[MACE-MPA-0 (machine-learned potential)] ordered AgInTe0.5Se1.5 (space group Fmm2): polycrystalline transverse sound velocity = 1.439 km/s, Debye temperature from elastic constants = 154.5 K
[LDA] InScGaN3 (space group Cm): average electron effective mass = 0.30 m0
[PBEsol] ordered Si0.125Ge0.875 (space group Cmm2), Mn atom occupying a Ge lattice site (site 4 of 4), -1% (110) epitaxial strain, dopant fraction 1/28: total spin magnetic moment of the cell = 3 μB, maximum spin magnetic moment on a single atom = 2.948 μB
[PBE] R8 germanium (space group R-3), (11-20) face, 12.3 Å layer with hydrogen surface passivation: ionization potential = 4.23 eV
[LDA] Na4H3F (space group P4/mmm), (110) face, slab thickness = 9.6 Å: ionization potential = 4.60 eV
[r2SCAN+rVV10] In4AlP3As2 (space group R3m), (11-20) surface, 4.2 Å film (remark: doubtful: it includes the strain energy of another functional's geometry): surface energy = 0.64 J/m²
[RPBE] Si3GeSn2 (space group Imm2), (100) face, 4.2 Å layer with hydrogen surface passivation: electron affinity (EA) = 3.43 eV
[MACE-MPA-0 (machine-learned potential)] SnSi2CGe2 (space group Imm2), neutral antisite Ge on the Sn sublattice, relative to the pure elements, supercell of 30 atoms (remark: doubtful: it relaxed to a cell whose proportions differ from the given one's by over 8%): formation energy E_f = 0.02 eV
[PBEsol] Ti4C3N (space group R-3m), (11-20) face, slab thickness = 7.6 Å: calculated electronic band gap = 0.00 eV
[PBE] ScAu2, film, in (001) orientation,, approx. thickness 13 Å, Li instead of the outermost Au (remark: doubtful): mean density of states in a window of roughly ±0.2 eV centred on E_F = 0.522 states/eV per atom
[PBEsol] SnSb2Se2Te2 (space group R-3m), Ge substituting for Sn, 1 in 4: mean density of states in a window of roughly ±0.4 eV centred on E_F = 0.385 states/eV per atom
[PBEsol] Hf3S4Se2, neutral S vacancy (site 2 of 2) in a sheet, supercell of 27 atoms (remark: doubtful: the k-mesh, or the interpolation on it, may be too coarse): electron work function = 4.96 eV
[LDA] α-tin monoxide, atomically thin sheet, 1-layer slab: cleavage energy E_cl = 0.52 J/m²
[LDA] Hf3ZrSe8 (space group P2/m), neutral Hf vacancy (site 3 of 3), 24-atom cell: calculated energy separation between the highest filled and lowest empty states = 0.000 eV
[LDA] Hf2ZrScSi2Ge2 (space group Pm): mean density of states in a window of roughly ±0.4 eV centred on E_F = 0.393 states/eV per atom
[PBEsol] Si7C (space group C2/m), neutral Si vacancy (site 1 of 7), supercell of 32 atoms: mean density of states in a window of roughly ±0.4 eV centred on E_F = 0.151 states/eV per atom